Simulation summary

crystal; symmetry; theory; result
ScRuP; P-62m, #189; r²SCAN; "unscreened free-carrier plasma energy ħω_p 4.10 eV; minimum Drude plasma frequency over polarization directions 1.52 eV; lowest volume plasmon energy E_p 20.38 eV; interband transition threshold 0.38 eV; solar energy absorption of an opaque layer 48 %; luminous transmittance T_lum for a 10 nm thin film 23 %"
NiAuAs2; P-3m1, #164; r²SCAN; "unscreened free-carrier plasma energy ħω_p 5.76 eV; minimum Drude plasma frequency over polarization directions 4.78 eV; lowest volume plasmon energy E_p 17.22 eV; localized surface plasmon resonance quality factor −ε_1/ε_2 at 633 nm 0.47; solar energy absorption of an opaque layer 34 %; luminous transmittance T_lum for a 10 nm thin film 20 %"
BaTaRuAs2; I-4m2, #119; r²SCAN; "unscreened free-carrier plasma energy ħω_p 2.92 eV; minimum Drude plasma frequency over polarization directions 1.14 eV; lowest volume plasmon energy E_p 12.01 eV; solar energy absorption of an opaque layer 57 %; luminous transmittance T_lum for a 10 nm thin film 37 %; bandwidth of hyperbolic dispersion 0.00 eV"
La2CuAuAl6; P4mm, #99; r²SCAN; "unscreened free-carrier plasma energy ħω_p 4.11 eV; minimum Drude plasma frequency over polarization directions 3.69 eV; lowest volume plasmon energy E_p 13.42 eV; localized surface plasmon resonance quality factor −ε_1/ε_2 at 633 nm 0.14; solar energy absorption of an opaque layer 40 %; luminous transmittance T_lum for a 10 nm thin film 20 %"